Computed values

[optB88-vdW//rev-vdW-DF2] H-transfer step from adsorbed NHN to the Mo(111) surface, NHN* → N₂* + H* (remark: the same calculation in rev-vdW-DF2 missed its lab check): activation barrier from the adsorbed reactant = 0.82 eV